DFT results

Formula	Symmetry	System	Theory	Remark	Result
ZnInGaO4	R3m	Zr on Zn's site, ordered model, charge +2, no free-carrier scattering, 1e20 defects/cm³	HSE06 (partly with r2SCAN force constants) + T-matrix and Boltzmann transport	the same calculation in r2SCAN missed its lab check on dopants that give free carriers; the real, disordered material conducts heat much less well	mean phonon-defect scattering rate from the mass change alone (1.5 THz) 0.093 ns⁻¹
3C-SiC	F-43m	Mg on C's site, neutral, Mg relaxed off the site, like an interstitial beside a vacancy, 1e20 defects/cm³	r2SCAN + T-matrix and Boltzmann transport	this method missed its lab check	mean phonon-defect scattering rate from the mass change alone (2 THz) 0.013 ns⁻¹; mean phonon-defect scattering rate from the mass change alone (3 THz) 0.070 ns⁻¹; mean phonon-defect scattering rate from the mass change alone (4 THz) 0.25 ns⁻¹; mean phonon-defect scattering rate from the mass change alone (6 THz) 1.7 ns⁻¹; mean phonon-defect scattering rate from the mass change alone (8 THz) 8.9 ns⁻¹; mean phonon-defect scattering rate from the mass change alone (12 THz) 7.6 ns⁻¹